Relaxed structures from a DFT study of interstitial Cu in MgZnO2 (Pmc21)

They can include metastable forms and reference structures, such as a clean host or a free molecule. Learned potentials proposed many of the starting structures, and made any amorphous part.

A periodic cell (CuMg40O80Zn40, charge +1), relaxed in r2SCAN:
161
Lattice="13.0582 0 0 6.5291 5.614 -10.3053 6.5291 11.228 5.1527" pbc="T T T"
Mg 16.324 4.62 -7.794
Zn 14.669 7.475 -7.782
Zn 17.959 7.479 -7.763
Mg 6.52 4.667 -7.743
Mg 9.783 4.664 -7.729
Mg 13.055 4.665 -7.735
Zn 8.159 7.482 -7.739
Zn 11.417 7.475 -7.737
Mg 13.062 10.21 -7.652
Mg 9.795 10.26 -7.726
Mg 16.314 10.267 -7.746
Mg 19.597 10.274 -7.749
O 16.309 6.501 -7.249
O 17.957 9.369 -7.192
O 6.523 6.536 -7.133
O 9.785 6.533 -7.132
O 13.056 6.536 -7.127
O 11.407 9.345 -7.113
O 14.717 9.332 -7.112
O 21.217 9.363 -7.143
O 13.075 12.116 -7.133
O 16.341 12.121 -7.097
O 19.589 12.143 -7.142
O 22.851 12.134 -7.124
Mg 16.243 6.499 -5.324
Zn 14.673 3.741 -5.158
Zn 4.898 3.755 -5.16
Mg 6.513 6.581 -5.171
Mg 9.794 6.564 -5.172
Mg 13.046 6.566 -5.162
Zn 8.168 9.368 -5.164
Zn 17.955 9.431 -5.237
Mg 19.588 12.212 -5.18
Zn 17.946 14.979 -5.152
Zn 21.206 14.973 -5.169
Zn 24.495 14.955 -5.176
Zn 8.142 3.76 -5.144
Zn 11.412 3.753 -5.145
Zn 11.411 9.354 -5.134
Zn 14.699 9.351 -5.138
Mg 13.066 12.173 -5.148
Mg 16.329 12.183 -5.134
Mg 22.849 12.181 -5.148
Zn 14.689 14.973 -5.137
O 17.86 7.489 -4.744
O 16.315 4.704 -4.559
O 8.153 7.479 -4.577
O 11.422 7.47 -4.563
O 14.708 7.456 -4.556
O 19.582 10.328 -4.585
O 11.432 13.076 -4.571
O 14.693 13.083 -4.558
O 17.958 13.092 -4.558
O 21.219 13.091 -4.568
O 13.05 15.922 -4.561
O 19.583 15.92 -4.553
O 22.858 15.898 -4.602
O 6.51 4.73 -4.526
O 9.78 4.704 -4.544
O 13.053 4.702 -4.547
O 9.786 10.311 -4.53
O 13.062 10.297 -4.547
O 16.331 10.301 -4.511
O 16.317 15.922 -4.545
Zn 17.258 7.583 -2.981
Zn 8.161 1.842 -2.571
Zn 4.897 1.874 -2.57
Zn 11.431 1.858 -2.566
Zn 14.691 1.856 -2.571
Mg 6.551 4.631 -2.557
Mg 9.798 4.637 -2.569
Mg 13.049 4.637 -2.573
Mg 16.3 4.618 -2.588
Zn 8.333 7.462 -2.627
Zn 11.436 7.496 -2.58
Zn 14.535 7.495 -2.572
Mg 9.797 10.289 -2.561
Mg 13.05 10.287 -2.572
Mg 19.622 10.386 -2.638
Zn 11.432 13.1 -2.574
Zn 14.675 13.127 -2.564
Zn 17.953 13.14 -2.571
Zn 21.233 13.119 -2.578
Mg 16.28 10.362 -2.55
O 8.174 3.714 -1.991
O 11.425 3.735 -1.991
O 14.679 3.734 -1.99
O 4.894 3.768 -1.978
O 9.87 6.507 -1.953
O 8.142 9.371 -1.994
O 11.425 9.374 -1.986
O 14.694 9.367 -1.991
O 17.936 9.418 -2.016
O 13.06 12.148 -1.968
O 9.795 12.156 -1.968
O 16.32 12.195 -1.951
O 19.587 12.192 -1.964
O 11.424 14.983 -1.996
O 14.675 15 -1.981
O 17.949 15.008 -1.981
O 21.22 14.994 -1.994
O 13.013 6.503 -1.948
O 16.168 6.491 -1.945
O 6.849 6.383 -1.753
Cu 6.035 7.993 -1.75
Mg 3.259 0.948 -0.004
Mg 6.519 0.944 -0.017
Mg 9.8 0.941 -0.013
Mg 13.061 0.954 -0.012
Zn 4.896 3.723 0.016
Zn 8.175 3.714 -0.012
Zn 11.429 3.744 -0.005
Zn 14.694 3.74 -0.003
Mg 9.811 6.563 0.012
Mg 13.058 6.561 0.02
Mg 16.332 6.554 0.025
Zn 8.169 9.349 0.022
Zn 11.418 9.353 0.01
Zn 14.667 9.351 0.017
Mg 9.793 12.197 0.007
Mg 13.051 12.193 0.007
Mg 16.316 12.211 0.023
Mg 19.585 12.2 0.01
Zn 17.933 9.373 0.133
Mg 6.618 6.45 0.23
O 4.891 1.841 0.586
O 8.16 1.833 0.555
O 1.631 1.858 0.583
O 11.429 1.858 0.563
O 3.27 4.687 0.608
O 9.789 4.69 0.596
O 13.065 4.69 0.595
O 17.992 7.447 0.596
O 11.435 7.477 0.599
O 14.701 7.472 0.585
O 9.79 10.319 0.598
O 13.049 10.315 0.595
O 16.305 10.318 0.601
O 19.586 10.314 0.597
O 11.423 13.107 0.591
O 14.677 13.103 0.589
O 17.954 13.098 0.595
O 21.218 13.095 0.59
O 6.54 4.585 0.696
O 8.21 7.488 0.66
Zn 4.902 7.457 2.613
Zn 8.197 7.486 2.643
Zn 11.422 7.482 2.583
Zn 14.692 7.477 2.575
Mg 6.539 10.267 2.582
Mg 9.793 10.274 2.575
Mg 13.045 10.264 2.569
Mg 16.311 10.262 2.589
O 17.959 9.349 3.131
O 14.677 9.357 3.149
O 8.165 9.371 3.18
O 11.417 9.362 3.164
O 9.798 12.143 3.177
O 13.047 12.133 3.168
O 16.327 12.127 3.167
O 19.591 12.13 3.172

A periodic cell (CuMg40O80Zn40, charge +1), relaxed in r2SCAN:
161
Lattice="13.0582 0 0 6.5291 5.614 -10.3053 6.5291 11.228 5.1527" pbc="T T T"
Zn 8.155 7.254 -8.058
Mg 6.526 4.634 -7.777
Mg 9.791 4.634 -7.78
Zn 17.968 7.496 -7.75
Mg 9.831 10.301 -7.828
Mg 19.552 10.299 -7.821
Mg 13.051 4.678 -7.735
Mg 16.326 4.678 -7.734
Zn 11.411 7.492 -7.749
Zn 14.688 7.489 -7.726
Mg 13.052 10.259 -7.728
Mg 16.325 10.261 -7.72
O 21.222 9.329 -7.619
O 6.548 6.512 -7.166
O 9.769 6.512 -7.165
O 13.041 6.552 -7.137
O 16.338 6.554 -7.14
O 11.402 9.372 -7.133
O 14.687 9.37 -7.144
O 17.977 9.374 -7.129
O 13.055 12.141 -7.146
O 16.323 12.144 -7.146
O 19.592 12.122 -7.098
O 22.844 12.125 -7.104
Cu 8.183 8.479 -6.049
Zn 8.161 3.732 -5.182
Zn 4.901 3.757 -5.167
Zn 11.427 3.758 -5.169
Zn 14.693 3.785 -5.153
Mg 6.498 6.528 -5.173
Mg 9.829 6.521 -5.171
Mg 13.058 6.586 -5.163
Mg 16.327 6.587 -5.165
Zn 14.684 9.367 -5.158
Mg 13.057 12.187 -5.17
Mg 16.317 12.187 -5.17
Zn 14.684 14.971 -5.221
Zn 17.95 14.988 -5.177
Zn 24.48 14.988 -5.179
Zn 11.408 9.365 -5.146
Zn 17.965 9.369 -5.141
Mg 19.562 12.218 -5.128
Mg 22.87 12.22 -5.134
Zn 21.217 14.967 -5.133
O 6.543 4.69 -4.555
O 9.782 4.686 -4.553
O 13.047 4.716 -4.561
O 16.338 4.717 -4.561
O 11.413 7.482 -4.578
O 14.693 7.486 -4.583
O 17.971 7.485 -4.576
O 13.051 10.315 -4.563
O 16.319 10.315 -4.565
O 11.445 13.119 -4.573
O 14.687 13.101 -4.601
O 17.929 13.119 -4.574
O 13.065 15.931 -4.596
O 16.307 15.931 -4.599
O 19.581 15.927 -4.558
O 22.853 15.928 -4.557
O 8.165 7.46 -4.523
O 21.217 13.077 -4.538
O 9.913 10.415 -4.347
O 19.454 10.418 -4.33
Zn 8.152 9.734 -4.195
Zn 4.933 1.88 -2.603
Zn 8.162 1.879 -2.58
Zn 11.383 1.881 -2.6
Zn 14.691 1.885 -2.562
Mg 6.533 4.654 -2.588
Mg 9.791 4.655 -2.585
Mg 13.058 4.663 -2.585
Mg 16.323 4.662 -2.587
Zn 11.429 7.488 -2.592
Zn 14.689 7.492 -2.596
Zn 17.946 7.488 -2.589
Mg 13.079 10.273 -2.594
Mg 16.297 10.275 -2.596
Zn 11.44 13.126 -2.583
Zn 14.686 13.094 -2.612
Zn 17.935 13.127 -2.584
Zn 8.16 7.439 -2.472
Zn 21.217 13.135 -2.544
Mg 9.928 10.369 -2.346
Mg 19.444 10.37 -2.321
O 8.158 9.429 -2.11
O 4.903 3.755 -2.016
O 8.162 3.763 -1.988
O 11.421 3.755 -2.013
O 14.69 3.764 -2.003
O 6.519 6.534 -1.971
O 9.801 6.533 -1.966
O 13.057 6.542 -2.007
O 16.319 6.54 -2.007
O 14.689 9.365 -1.984
O 13.058 12.143 -1.991
O 16.316 12.144 -1.994
O 11.43 15.003 -2.002
O 14.688 14.975 -2.02
O 17.947 15.005 -2.003
O 21.218 15.023 -1.991
O 11.495 9.341 -1.939
O 17.876 9.338 -1.937
O 9.804 12.241 -1.901
O 19.572 12.247 -1.9
Mg 3.307 0.929 -0.124
Mg 13.012 0.925 -0.132
Mg 6.536 0.962 0.003
Mg 9.787 0.963 0.006
Zn 4.911 3.733 -0.036
Zn 8.165 3.746 0.002
Zn 11.414 3.739 -0.031
Zn 14.692 3.767 0
Mg 9.816 6.55 0.015
Mg 6.509 6.551 0.01
Mg 13.065 6.589 -0.044
Mg 16.316 6.588 -0.045
Zn 11.482 9.34 0.043
Zn 17.884 9.339 0.043
Zn 8.164 9.352 0.008
Zn 14.69 9.361 0.004
Mg 13.073 12.184 -0.017
Mg 16.309 12.185 -0.019
Mg 9.799 12.25 0.061
Mg 19.579 12.255 0.062
O 1.629 1.806 0.35
O 3.295 4.719 0.517
O 13.032 4.72 0.523
O 8.162 7.474 0.533
O 9.797 10.317 0.507
O 19.579 10.316 0.49
O 4.884 1.855 0.566
O 8.161 1.867 0.593
O 11.441 1.857 0.564
O 6.527 4.685 0.606
O 9.797 4.685 0.613
O 11.439 7.464 0.599
O 14.691 7.475 0.589
O 17.943 7.464 0.596
O 13.075 10.325 0.625
O 16.299 10.328 0.629
O 11.464 13.11 0.574
O 14.692 13.095 0.583
O 17.915 13.113 0.577
O 21.219 13.137 0.603
Mg 19.575 10.248 2.491
Mg 9.803 10.252 2.503
Zn 4.88 7.474 2.583
Zn 8.159 7.46 2.553
Zn 11.443 7.473 2.588
Zn 14.687 7.471 2.579
Mg 13.072 10.28 2.593
Mg 16.303 10.279 2.598
O 8.159 9.362 3.082
O 11.426 9.366 3.133
O 17.951 9.366 3.131
O 9.819 12.125 3.072
O 19.56 12.123 3.062
O 14.687 9.345 3.182
O 16.31 12.15 3.191
O 13.068 12.15 3.188

A periodic cell (CuMg16O32Zn16, charge +1), relaxed in r2SCAN:
65
Lattice="-6.5291 5.614 5.1527 -6.5291 5.614 -5.1527 -6.5291 -5.614 5.1527" pbc="T T T"
Mg -6.518 4.664 -2.63
O -8.159 3.75 -2.046
O -4.914 3.766 -2.004
O -9.791 6.514 -1.984
Mg -9.795 0.758 -0.133
Zn -11.578 3.804 -0.119
Zn -7.993 3.807 -0.128
Mg -6.515 0.942 -0.019
Mg -3.262 1.012 0.044
Zn -4.876 3.734 -0.028
Mg -9.794 6.602 -0.014
Zn -11.443 9.325 -0.017
O -11.393 1.806 0.555
O -8.188 1.789 0.558
O -4.92 1.87 0.6
O -13.097 4.71 0.611
O -6.486 4.712 0.612
O -11.435 7.459 0.586
O -13.056 10.313 0.567
O -9.809 4.779 0.677
Cu -9.765 2.901 1.093
Mg -6.535 -0.953 2.527
Mg -3.264 -0.953 2.526
Zn -14.686 7.459 2.545
Mg -9.793 -0.98 2.57
Zn -11.45 1.842 2.649
Zn -14.688 1.864 2.582
Zn -4.894 1.864 2.581
Mg -13.062 4.655 2.578
Mg -6.523 4.656 2.58
Zn -11.439 7.5 2.568
Zn -8.129 1.837 2.658
Mg -9.795 4.791 2.734
O -4.894 -1.864 3.11
O -8.142 -1.849 3.148
O -8.168 3.759 3.148
O -16.32 6.484 3.09
O -13.065 0.898 3.181
O -9.791 0.894 3.179
O -6.513 0.896 3.184
O -14.688 3.744 3.155
O -4.896 3.744 3.153
O -11.417 3.757 3.151
O -13.06 6.529 3.17
O -9.792 6.64 3.238
Mg -6.537 -4.665 5.134
Zn -8.177 -1.879 5.124
Zn -14.672 3.711 5.138
Zn -11.426 3.746 5.149
Zn -8.159 3.747 5.148
Mg -9.792 0.945 5.157
Mg -13.048 0.963 5.153
Mg -6.534 0.96 5.156
O -9.792 -0.93 5.72
O -14.679 1.842 5.738
O -11.418 1.866 5.715
O -8.165 1.868 5.714
O -13.058 4.694 5.723
O -9.792 4.723 5.704
O -8.135 -3.743 5.753
O -16.323 4.607 5.757
Mg -9.792 -1.012 7.672
Zn -11.425 1.847 7.698
Zn -14.674 1.886 7.721
O -13.051 0.917 8.323

A periodic cell (CuMg40O80Zn40, charge +2, atomic moments summing to 1 μB), relaxed in r2SCAN:
161
Lattice="13.0582 0 0 6.5291 5.614 -10.3053 6.5291 11.228 5.1527" pbc="T T T"
Mg 6.532 4.623 -7.732
Mg 13.06 4.631 -7.747
Mg 16.325 4.64 -7.745
Zn 8.135 7.452 -7.687
Zn 11.41 7.476 -7.71
Zn 14.684 7.479 -7.736
Zn 17.949 7.474 -7.726
Mg 9.801 10.278 -7.693
Mg 13.122 10.305 -7.653
Mg 16.333 10.273 -7.713
Mg 19.545 10.296 -7.659
Mg 9.802 4.53 -7.631
O 9.796 6.475 -7.203
O 13.027 6.519 -7.164
O 16.311 6.517 -7.158
O 11.455 9.355 -7.21
O 21.21 9.352 -7.199
O 6.521 6.501 -7.129
O 14.718 9.343 -7.123
O 17.945 9.342 -7.121
O 16.333 12.14 -7.105
O 22.859 12.141 -7.139
O 13.08 12.171 -7.103
O 19.585 12.163 -7.107
Zn 4.913 3.74 -5.195
Zn 14.709 3.728 -5.197
Mg 9.803 6.529 -5.184
Mg 13.073 6.529 -5.163
Mg 16.328 6.582 -5.195
Zn 8.168 9.323 -5.17
Zn 11.439 9.32 -5.172
Mg 22.855 12.18 -5.163
Zn 21.211 14.975 -5.151
Zn 8.156 3.718 -5.113
Zn 11.476 3.718 -5.109
Mg 6.524 6.541 -5.149
Zn 14.705 9.34 -5.134
Zn 17.951 9.343 -5.132
Mg 13.053 12.163 -5.135
Mg 16.332 12.153 -5.132
Mg 19.602 12.161 -5.139
Zn 14.655 14.883 -5.146
Zn 17.99 14.894 -5.148
Zn 24.478 14.966 -5.146
O 9.815 4.667 -4.565
O 16.335 4.698 -4.603
O 8.175 7.438 -4.601
O 11.434 7.437 -4.602
O 14.691 7.448 -4.574
O 17.959 7.452 -4.561
O 9.805 10.282 -4.61
O 13.051 10.277 -4.574
O 19.609 10.277 -4.57
O 11.426 13.081 -4.578
O 21.225 13.089 -4.581
O 19.559 15.947 -4.559
O 22.845 15.92 -4.556
O 6.517 4.673 -4.519
O 13.118 4.666 -4.497
O 16.328 10.284 -4.526
O 14.689 13.029 -4.543
O 17.972 13.038 -4.544
O 13.074 15.911 -4.546
O 16.323 15.707 -4.442
Zn 4.995 1.811 -2.676
Zn 14.616 1.751 -2.667
Mg 16.381 4.77 -2.679
Zn 11.413 1.84 -2.564
Zn 8.181 1.851 -2.571
Mg 9.833 4.638 -2.587
Mg 6.555 4.652 -2.558
Zn 11.449 7.441 -2.598
Zn 8.189 7.454 -2.598
Zn 14.687 7.49 -2.586
Zn 17.982 7.495 -2.573
Mg 9.807 10.237 -2.626
Mg 13.059 10.245 -2.593
Mg 19.606 10.245 -2.59
Mg 16.331 10.258 -2.555
Zn 11.432 13.071 -2.599
Zn 14.693 13.06 -2.562
Zn 17.966 13.06 -2.563
Zn 21.223 13.073 -2.6
Mg 13.133 4.614 -2.53
O 8.183 3.74 -1.986
O 11.48 3.728 -1.981
O 6.544 6.517 -1.966
O 9.814 6.505 -1.982
O 13.091 6.488 -1.962
O 16.333 6.556 -1.967
O 8.182 9.337 -2.01
O 11.43 9.326 -2.014
O 14.69 9.355 -1.983
O 17.973 9.36 -1.978
O 9.797 12.111 -2.021
O 13.051 12.112 -1.989
O 16.33 12.129 -1.953
O 19.608 12.114 -1.988
O 11.423 14.955 -2.008
O 21.223 14.962 -2.011
O 4.872 3.745 -1.93
O 14.888 3.654 -1.885
O 14.661 14.935 -1.941
O 18.003 14.936 -1.938
Cu 3.324 2.778 -0.918
Mg 9.803 12.169 -0.068
Mg 9.768 0.949 0.02
Mg 13.034 0.932 0.007
Mg 6.481 0.966 -0.021
Zn 8.232 3.742 -0.004
Zn 11.389 3.733 0.003
Mg 6.584 6.64 0.002
Mg 9.812 6.582 -0.006
Mg 13.042 6.612 0.008
Mg 16.328 6.59 0
Zn 8.187 9.379 -0.019
Zn 11.424 9.374 -0.022
Zn 14.698 9.354 0.009
Zn 17.966 9.352 0.013
Mg 13.075 12.159 -0.03
Mg 16.332 12.168 0.015
Mg 19.584 12.154 -0.028
Mg 3.188 0.665 0.215
Zn 5.089 3.938 0.192
Zn 14.547 3.808 0.261
O 4.722 1.943 0.426
O 1.655 1.851 0.57
O 8.109 1.868 0.577
O 11.418 1.858 0.588
O 3.275 4.662 0.593
O 9.811 4.713 0.619
O 8.207 7.514 0.599
O 11.422 7.505 0.595
O 14.694 7.462 0.595
O 17.972 7.455 0.593
O 9.806 10.341 0.622
O 13.059 10.303 0.602
O 16.332 10.295 0.613
O 19.606 10.299 0.609
O 11.425 13.078 0.556
O 14.689 13.062 0.604
O 17.974 13.061 0.608
O 21.234 13.069 0.561
O 12.976 4.749 0.659
O 6.672 4.784 0.672
Zn 4.913 7.481 2.587
Zn 8.19 7.489 2.586
Zn 11.421 7.489 2.583
Zn 14.691 7.485 2.588
Mg 6.526 10.237 2.578
Mg 13.067 10.246 2.57
Mg 9.802 10.263 2.583
Mg 16.326 10.259 2.587
O 8.177 9.379 3.183
O 11.425 9.378 3.18
O 14.693 9.363 3.171
O 17.955 9.357 3.173
O 13.063 12.128 3.177
O 16.322 12.133 3.201
O 19.582 12.116 3.195
O 9.788 12.169 3.302

A periodic cell (CuMg16O32Zn16, charge +1), relaxed in r2SCAN:
65
Lattice="-6.5291 5.614 5.1527 -6.5291 5.614 -5.1527 -6.5291 -5.614 5.1527" pbc="T T T"
Mg -6.539 4.679 -2.574
Mg -9.762 4.685 -2.544
O -8.158 3.744 -1.977
O -4.911 3.753 -2.02
O -9.818 6.544 -1.957
Mg -9.646 0.846 -0.379
Zn -11.417 3.79 -0.074
Mg -6.524 0.969 0.001
Mg -3.236 0.978 0.016
Zn -8.195 3.709 0.007
Zn -4.926 3.708 -0.044
Mg -9.83 6.58 0.006
Zn -11.417 9.366 0.031
O -11.324 1.832 0.124
O -8.204 1.813 0.553
O -4.887 1.841 0.591
O -13.034 4.696 0.587
O -9.808 4.699 0.603
O -11.447 7.484 0.598
O -13.052 10.343 0.596
O -6.548 4.574 0.664
Cu -10.6 1.475 1.746
Zn -14.617 7.539 2.49
Mg -9.791 -0.985 2.582
Mg -6.561 -0.936 2.584
Zn -14.721 1.851 2.579
Zn -8.137 1.874 2.574
Zn -4.902 1.864 2.572
Mg -6.531 4.585 2.615
Mg -13.081 4.706 2.561
Mg -9.815 4.663 2.583
Zn -11.432 7.476 2.58
O -16.297 6.488 2.844
O -4.899 -1.84 3.066
O -8.161 -1.862 3.175
O -6.537 0.927 3.167
O -14.679 3.742 3.155
O -8.194 3.737 3.163
O -4.885 3.734 3.193
O -9.813 6.528 3.207
O -13.079 6.555 3.187
O -9.805 0.906 3.293
O -11.466 3.896 3.301
O -13.233 0.842 3.399
Zn -11.804 2.058 3.548
Mg -6.519 -4.671 5.048
Mg -6.521 0.961 5.128
Zn -8.148 3.759 5.143
Zn -8.133 -1.885 5.15
Zn -14.691 3.729 5.151
Mg -9.778 0.918 5.306
Zn -11.407 3.936 5.341
Mg -13.207 0.836 5.405
O -11.502 1.885 5.612
O -8.103 -3.765 5.746
O -9.804 -0.996 5.692
O -8.136 1.879 5.686
O -16.309 4.735 5.728
O -14.771 1.887 5.791
O -13.111 4.728 5.782
O -9.727 4.735 5.804
Mg -9.8 -1.066 7.634
Zn -11.45 1.887 7.72
Zn -14.751 1.884 7.761
O -13.081 0.892 8.202

A periodic cell (CuMg16O32Zn16, charge +3, net moment 2 μB), relaxed in HSE06 with forces of up to 0.11 eV/Å left:
65
Lattice="-6.5291 5.614 5.1527 -6.5291 5.614 -5.1527 -6.5291 -5.614 5.1527" pbc="T T T"
Mg -6.512 4.616 -2.679
O -8.144 3.732 -2.056
O -4.882 3.753 -1.98
O -9.755 6.464 -2.042
Zn -8.142 3.639 -0.13
Mg -9.84 6.585 -0.109
Mg -9.778 0.934 -0.014
Mg -6.508 0.936 -0.013
Mg -3.223 0.96 -0.03
Zn -11.453 3.732 -0.019
Zn -4.834 3.735 -0.017
Mg -13.041 6.611 -0.009
Zn -11.322 9.325 0.049
O -11.418 1.869 0.525
O -4.867 1.87 0.525
O -13.011 10.294 0.471
O -8.144 1.851 0.556
O -13.002 4.735 0.608
O -11.394 7.461 0.603
O -9.625 4.768 0.759
O -6.662 4.769 0.761
Cu -8.146 5.612 1.793
Mg -3.245 -0.996 2.472
Zn -14.672 1.838 2.522
Zn -11.461 1.821 2.512
Zn -4.824 1.821 2.512
Zn -8.143 1.891 2.517
Zn -14.671 7.445 2.544
Mg -9.807 -0.847 2.613
Mg -6.478 -0.846 2.612
Mg -16.245 4.655 2.577
Mg -13.098 4.655 2.576
Zn -11.419 7.482 2.555
Mg -10.017 4.518 2.789
Mg -6.267 4.517 2.79
O -8.142 3.942 3.019
O -13.06 0.85 3.109
O -9.627 6.47 3.062
O -4.874 -1.862 3.17
O -8.142 -1.65 3.242
O -9.782 1.032 3.166
O -6.504 1.032 3.167
O -11.59 3.643 3.22
O -4.694 3.642 3.221
O -14.671 3.688 3.203
O -16.321 6.522 3.168
O -13.021 6.522 3.169
Mg -12.974 0.97 5.042
Mg -6.533 -4.655 5.12
Mg -9.774 0.997 5.142
Zn -8.142 3.759 5.138
Zn -8.143 -1.787 5.227
Zn -11.495 3.711 5.201
Zn -14.672 3.786 5.158
O -9.805 4.679 5.622
O -8.142 -3.709 5.671
O -8.144 1.905 5.705
O -9.812 -0.879 5.762
O -11.421 1.847 5.755
O -16.272 4.687 5.805
O -13.073 4.688 5.804
O -14.67 1.672 5.861
Zn -11.395 1.866 7.708
Zn -14.671 2.2 7.888
O -13.186 0.855 8.212

A periodic cell (CuMg16O32Zn16, charge +2, net moment 1 μB), relaxed in HSE06 with forces of up to 0.10 eV/Å left:
65
Lattice="-6.5291 5.614 5.1527 -6.5291 5.614 -5.1527 -6.5291 -5.614 5.1527" pbc="T T T"
Mg -6.567 4.625 -2.639
O -8.184 3.713 -2.037
O -4.93 3.814 -1.991
O -9.791 6.498 -1.986
Mg -9.794 0.828 -0.141
Zn -11.484 3.829 -0.106
Zn -8.101 3.831 -0.105
Mg -13.013 0.994 0.009
Mg -6.573 0.994 0.011
Zn -4.904 3.758 -0.011
Mg -9.792 6.593 -0.014
Zn -11.428 9.332 0.003
Mg -3.264 1.057 0.077
Mg -13.01 6.55 0.057
O -13.073 10.324 0.539
O -4.951 1.887 0.612
O -13.043 4.687 0.625
O -6.539 4.687 0.627
O -11.408 7.47 0.627
O -11.272 1.908 0.673
O -8.319 1.913 0.676
O -9.791 4.706 0.664
Cu -9.795 2.805 1.656
Mg -6.486 -0.988 2.513
Mg -3.262 -0.964 2.505
Zn -14.683 7.449 2.517
Mg -9.79 -0.98 2.568
Zn -14.721 1.88 2.582
Zn -4.862 1.88 2.582
Mg -13.029 4.63 2.585
Mg -6.55 4.63 2.587
Zn -11.463 7.555 2.603
Mg -9.787 4.97 2.709
Zn -11.571 1.691 2.826
Zn -8.013 1.698 2.828
O -11.275 3.679 3.02
O -8.299 3.684 3.029
O -4.869 -1.9 3.115
O -16.32 6.489 3.077
O -8.122 -1.8 3.161
O -13.17 0.835 3.234
O -6.414 0.836 3.232
O -9.791 0.908 3.2
O -14.663 3.743 3.175
O -4.916 3.742 3.177
O -13.065 6.522 3.187
O -9.792 6.746 3.274
Zn -8.149 -1.857 5.141
Zn -11.404 3.754 5.121
Zn -8.176 3.755 5.122
Mg -13.102 0.936 5.212
Mg -9.791 0.926 5.197
Zn -14.684 3.718 5.154
O -9.791 -0.945 5.741
O -11.441 1.87 5.666
O -8.141 1.87 5.667
O -16.32 4.666 5.747
O -13.037 4.71 5.689
O -9.791 4.737 5.667
O -8.105 -3.727 5.764
O -14.704 1.856 5.779
Mg -9.79 -1.023 7.699
Zn -11.428 1.835 7.669
Zn -14.649 1.941 7.755
O -13.047 0.908 8.338

A periodic cell (CuMg16O32Zn16, charge +1), relaxed in HSE06 with forces of up to 0.14 eV/Å left:
65
Lattice="-6.5291 5.614 5.1527 -6.5291 5.614 -5.1527 -6.5291 -5.614 5.1527" pbc="T T T"
Mg -6.493 4.677 -2.571
Mg -9.825 4.684 -2.546
O -8.157 3.777 -2.089
O -4.896 3.75 -1.977
O -9.766 6.543 -1.96
Mg -9.939 0.843 -0.373
Mg -6.535 0.942 -0.109
Zn -8.168 3.784 -0.079
Mg -3.292 0.98 0.015
Zn -11.394 3.706 0.004
Zn -4.927 3.729 -0.004
Mg -9.756 6.577 0.006
Zn -11.427 9.336 -0.003
O -8.256 1.829 0.126
Mg -12.91 6.452 0.247
O -11.383 1.813 0.558
O -4.954 1.851 0.595
O -9.778 4.694 0.601
O -6.554 4.696 0.585
O -11.345 7.495 0.638
O -13.007 10.342 0.627
O -13.042 4.577 0.656
Cu -8.99 1.468 1.733
Mg -9.798 -0.985 2.584
Mg -6.52 -0.934 2.579
Zn -14.682 1.864 2.572
Zn -11.459 1.88 2.578
Zn -4.861 1.852 2.579
Mg -13.057 4.586 2.609
Mg -9.77 4.663 2.585
Mg -6.506 4.706 2.561
Zn -14.664 7.503 2.572
Zn -11.363 7.497 2.605
O -16.344 6.489 2.851
O -13.033 6.506 3.044
O -8.147 -1.859 3.136
O -4.899 -1.87 3.175
O -13.051 0.925 3.167
O -14.701 3.735 3.191
O -11.394 3.742 3.165
O -4.91 3.742 3.157
O -9.772 6.529 3.204
O -9.778 0.917 3.282
O -8.118 3.884 3.302
O -6.364 0.853 3.389
Zn -7.796 2.052 3.573
Zn -8.142 -1.905 5.112
Mg -13.067 0.962 5.13
Zn -11.441 3.763 5.145
Mg -6.533 -4.643 5.154
Zn -14.699 3.746 5.18
Mg -9.816 0.923 5.303
Zn -8.178 3.935 5.341
O -8.089 1.887 5.62
O -8.169 -3.772 5.745
O -9.79 -0.989 5.696
O -11.455 1.884 5.692
O -16.337 4.726 5.725
O -13.068 4.73 5.747
O -14.671 1.867 5.756
O -9.856 4.737 5.801
Mg -9.788 -1.064 7.637
Zn -11.491 1.924 7.646
Zn -14.681 1.863 7.736
O -13.033 0.941 8.339

A periodic cell (CuMg16O32Zn16, net moment 1 μB), relaxed in HSE06 with forces of up to 0.13 eV/Å left:
65
Lattice="-6.5291 5.614 5.1527 -6.5291 5.614 -5.1527 -6.5291 -5.614 5.1527" pbc="T T T"
Mg -6.493 4.678 -2.568
Mg -9.827 4.685 -2.544
O -8.158 3.781 -2.09
O -4.894 3.75 -1.98
O -9.767 6.542 -1.958
Mg -9.942 0.841 -0.377
Mg -6.536 0.943 -0.111
Zn -8.167 3.785 -0.079
Mg -3.291 0.98 0.013
Zn -11.392 3.708 0.003
Zn -4.929 3.731 -0.005
Mg -9.756 6.577 0.005
Zn -11.428 9.339 -0.004
O -8.259 1.827 0.103
Mg -12.909 6.45 0.256
O -11.384 1.814 0.554
O -4.952 1.851 0.588
O -9.778 4.698 0.604
O -6.552 4.703 0.588
O -11.342 7.497 0.639
O -13.004 10.348 0.632
O -13.041 4.575 0.66
Cu -8.984 1.476 1.729
Mg -9.797 -0.981 2.584
Mg -6.521 -0.932 2.581
Zn -14.683 1.86 2.57
Zn -11.454 1.876 2.578
Zn -4.867 1.85 2.577
Mg -13.056 4.582 2.611
Mg -9.769 4.66 2.586
Mg -6.505 4.703 2.562
Zn -14.665 7.502 2.573
Zn -11.363 7.495 2.607
O -16.348 6.483 2.848
O -13.03 6.499 3.043
O -8.147 -1.861 3.133
O -4.901 -1.871 3.173
O -13.052 0.924 3.168
O -14.701 3.732 3.191
O -11.394 3.74 3.165
O -4.907 3.741 3.155
O -9.771 6.526 3.205
O -9.787 0.909 3.286
O -8.117 3.892 3.308
O -6.354 0.843 3.401
Zn -7.795 2.049 3.574
Zn -8.141 -1.901 5.109
Mg -13.068 0.963 5.129
Zn -11.441 3.767 5.146
Mg -6.533 -4.643 5.154
Zn -14.7 3.752 5.181
Mg -9.817 0.922 5.304
Zn -8.177 3.934 5.344
O -8.09 1.884 5.623
O -8.17 -3.769 5.741
O -9.789 -0.99 5.696
O -11.457 1.886 5.69
O -16.338 4.73 5.729
O -14.671 1.871 5.752
O -13.069 4.733 5.75
O -9.858 4.743 5.805
Mg -9.786 -1.066 7.636
Zn -11.491 1.92 7.646
Zn -14.681 1.86 7.733
O -13.034 0.938 8.34
